First-principles data

When In₀.₉₃₇₅Ga₀.₀₆₂₅As₀.₉₃₇₅Sb₀.₀₆₂₅/In₀.₃₁₂₅Al₀.₆₈₇₅As₀.₃₇₅Sb₀.₆₂₅ (substrate: InP(001)) is calculated with HSE06 + spin-orbit coupling, the calculated band gap E_g of the second layer is 1.17 eV.
When GaSb₀.₆₂₅P₀.₃₇₅/AlP (substrate: GaAs(110)) is calculated with HSE06 + spin-orbit coupling, the calculated band gap E_g of the second layer is 2.05 eV.